{"formula": "RbAg2AuS2", "sg": "C2/m", "case": "+1.6% isotropic strain within the (010) plane", "xc": "HSE06", "calculated minimum direct band gap [eV]": 2.961}
{"formula": "LaEuPo2", "sg": "P4/mmm", "case": "+2.25% [001]/[100] shear strain", "xc": "PBEsol", "density of states N(E) averaged over approximately EF ± 0.2 eV [states/eV per atom]": 0.508, "⟨vF⟩ [10⁵ m/s]": 5.354, "spin polarisation in the vicinity of the Fermi level [%]": 15.84, "maximum local spin moment [μB]": 6.885, "E_strained − E_unstrained [meV/atom]": 0.644, "shear stress [GPa]": 0.259}
{"formula": "ZnSnF6", "sg": "Fm-3m", "xc": "LDA", "remark": "doubtful", "hole eff. mass (directional harmonic avg.) [m₀]": 1.162}
{"formula": "K2NaLuF6", "sg": "I4/m", "xc": "SevenNet-l3i5 (machine-learned potential)", "atomic volume [Å^3/atom]": 17}
{"formula": "GeGa2O4", "sg": "Ama2", "case": "-2% biaxial strain in the (010) plane", "xc": "PBEsol", "lowest q = 0 optical phonon frequency ν_opt (minus sign if imaginary) [cm-1]": 27.90, "one-third of the trace of the high-frequency dielectric tensor": 3.954, "static refractive index n(0) averaged over directions": 1.988}
{"formula": "Cs2SeI4", "sg": "I4/mmm", "xc": "LDA", "atomic volume [Å^3/atom]": 46}
{"formula": "AlGeTe3", "sg": "P-31m", "xc": "r²SCAN+rVV10", "length of lattice vector a [Å]": 6.934, "unit cell dimension c [Å]": 7.170, "density [g/cc]": 5.366, "mean nearest-neighbour (NN) spacing [Å]": 2.591}
{"formula": "Ta3Mo5", "sg": "Im-3m", "xc": "mBEEF", "ΔHf [eV atom⁻¹]": -0.2}
{"formula": "NSe", "sg": "C2/c", "case": "at 2 GPa", "xc": "HSE06+D3(BJ)", "atomic volume [Å^3/atom]": 16}
{"formula": "Zn6SnO8", "sg": "Fm-3m", "xc": "PET-OMAD-S (machine-learned potential)", "compression modulus [GPa]": 148}
{"formula": "Li3SbO4", "sg": "P-43n", "xc": "HSE06", "electron effective mass [m₀]": 0.52}
{"formula": "CdHg2Zn2Se5", "sg": "R3m", "xc": "Stillinger-Weber (force field)", "lowest q = 0 optical phonon frequency ν_opt (minus sign if imaginary) [cm-1]": 27.94}
{"formula": "AgCNTe", "sg": "Pnnm", "xc": "PBEsol", "atomic volume [Å^3/atom]": 25}
{"formula": "NaYO2", "sg": "P63/mmc", "case": "uniaxial strain ε = -1% along [11-20]", "xc": "DSH", "calculated VBM–CBM gap [eV]": 7.2}
{"formula": "IrNi", "sg": "Pm-3m", "xc": "HSE06", "remark": "doubtful: a missing or small moment may come from starting with too little spin, or none", "compression modulus [GPa]": 314}
{"formula": "CsC2O2", "sg": "C2/m", "xc": "r2SCAN", "ε(0)": 6}
{"formula": "NaBe4P3", "sg": "R-3m", "xc": "MS1", "calculated minimum direct band gap [eV]": 2.573}
{"formula": "palmierite-type Sr3V2O8", "case": "-3.6% biaxial strain in (0001), no Poisson relaxation", "xc": "r2SCAN", "E_strained − E_unstrained [meV/atom]": 22.92, "average in-plane stress (σxx + σyy)/2 (tensile > 0) [GPa]": -7.926}
{"formula": "HfPdAl2", "sg": "P4/mmm", "xc": "rev-vdW-DF2", "calculated VBM–CBM gap [eV]": 0.0}
{"formula": "MgCdTe2", "sg": "P4/mmm", "xc": "rSCAN", "atomic volume [Å^3/atom]": 27}
{"formula": "CdIn4Sb4Se", "sg": "R3m", "xc": "PBEsol", "atomic volume [Å^3/atom]": 33}
{"formula": "Ba2SrCaS4", "sg": "P2/m", "xc": "DD-r²SCANH", "calculated minimum direct band gap [eV]": 3.906}
{"formula": "Ba5SSe4", "sg": "Immm", "xc": "PET-OMat-S (machine-learned potential)", "ΔHf [eV atom⁻¹]": -2.1}
{"formula": "WTiMo2S8", "sg": "P-6m2", "xc": "GFN1-xTB (tight binding)", "remark": "doubtful: it relaxed to a cell whose proportions differ from the given one's by over 8%", "lowest q = 0 optical phonon frequency ν_opt (minus sign if imaginary) [cm-1]": 12.77}